Simulation summary

O at the (10-13)[1-210] symmetric tilt grain boundary in hcp Ru, 1.5 solute atoms per nm² by RPBE (remark: the same calculation in r2SCAN missed its lab check) -> segregation energy from its most stable site in bulk Ru (negative if bound) (most stable site) -0.97 eV